Mg2Au in Pnma, #62, Mg_i×, 24-atom cell by r²SCAN+D4 → DOS within ~0.4 eV of EF 0.290 states/eV per atom
Y8Si3Te3Se in R-3m, #166, Se_i×, 30-atom cell by rev-vdW-DF2 → DOS within ~0.4 eV of EF 0.336 states/eV per atom